Computed values

aluminium nitride, V_{N}-Zr_{Al} associate, charge 0, spin 1, about Cs symmetry, nucleus: Al with 4 N at 1.87 to 1.90 Å, 5.31 Å from the atom with the most spin, mean of 2 alike by HSE06 -> quadrupole coupling constant C_Q(²⁷Al) 1.87 MHz, electric field gradient asymmetry parameter 0.26, site spin magnetisation (Voronoi-cell integration) 0.006 electrons, l = 0 projected spin population in the atom's PAW sphere 0.001 electrons, PAW-sphere p spin population of the atom 0.003 electrons, N_d↑ − N_d↓ in the atom's PAW sphere 0.001 electrons
α-Al2O3 [R-3c], Cr on Al's site, charge -2, spin 5/2, about C3 symmetry, nucleus: Al with 6 O at 1.78 to 2.02 Å, 3.01 Å from the atom with the most spin, mean of 3 alike by HSE06 -> quadrupole coupling constant C_Q(²⁷Al) -6.11 MHz, electric field gradient asymmetry parameter 0.53, site spin magnetisation (Voronoi-cell integration) 0.009 electrons, PAW-sphere p spin population of the atom 0.001 electrons, N_d↑ − N_d↓ in the atom's PAW sphere 0.002 electrons